First-principles data

- IrOF2 [Pca21]: r²SCAN+rVV10 ρλ product along the least favorable axis 730 ×10⁻¹⁶ Ω m², transport spin polarization -47 %
- lanthanum palladium phosphide (LaPdP) [I41md]: r²SCAN La 5d projected DOS at the Fermi level (states/eV per La atom) 0.54, La 4f projected DOS at the Fermi level (states/eV per La atom) 0.055, Pd 4d projected DOS at the Fermi level (states/eV per Pd atom) 0.11, P 3p projected DOS at the Fermi level (states/eV per P atom) 0.16
- lithium strontium plutonium chloride (LiSrPuCl6) [P-31c]: r²SCAN+rVV10 mean atomic volume 27.4 Å³/atom
- La2Pd4Zn3 intermetallic [Cmce]: r²SCAN ħω_p 2.70 eV, √⟨v_F²⟩ 3.73 ×10⁵ m/s, product of resistivity and mean free path 27.2 ×10⁻¹⁶ Ω m², lowest Drude plasma frequency 2.35 eV, ω_p,max 2.90 eV, ρ × λ (best axis) 24.0 ×10⁻¹⁶ Ω m²
- strontium cerium tantalum nitride (Sr2CeTa2N6) [I4/mmm]: r²SCAN Ta–N nearest-neighbor distance 1.88 Å, Ce–N nearest-neighbor distance 2.48 Å, Sr–N nearest-neighbor distance 2.58 Å
- La5Ni2Ag intermetallic [I4/mcm]: r²SCAN DOS at the Fermi level 0.93 per eV per atom
- sodium tungsten sulfide (Na2WS4) [I-42m]: r²SCAN+rVV10 number of 5d electrons per tungsten atom in filled states 4.6, number of 3p electrons per sulfur atom in filled states 4.6, S 3p-band center vs. VBM (occupied states) -2.03 eV
- La2Au4SnBi intermetallic [P-3m1]: r²SCAN real dielectric function ε_1(633 nm) -4.4, imaginary part of the dielectric function at 633 nm 18